DFT results

a study of an altermagnet's splitting in HSE06 (with r2SCAN's k-mesh correction) gives FeSrON (space group I2₁2₁2₁, #24) a mean altermagnetic splitting in HSE06 of 0.063 eV.

r2SCAN+U predicts that MnCrF5 (space group C2/c) has a shear modulus of 37 GPa and a Young's modulus of 96 GPa.

r2SCAN+U gives TiK₃Cl₂F₄ (space group P4/mmm, #123) a density of 2.44 g/cm³ and an energy above competing phases of 68 meV/atom.

DD-r2SCANH with spin-orbit coupling gives BiLi₃O₄ (space group I4/mmm, #139) a calculated band gap of 3.26 eV.

r²SCAN predicts that BiPtK (space group P2₁3, #198) has a net moment of 0.00 μB/atom.

r2SCAN+rVV10 gives AgYTe2 (space group P-3m1) a net moment of 0.00 μB/atom.

r2SCAN+rVV10 predicts that V₂TiCrO₆ (space group R3, #146) has a net moment of 0.00 μB/atom.

r2SCAN+rVV10 predicts that GdSr₂CsTe₄ (space group I4/mmm, #139) has an energy of formation of -1.67 eV/atom.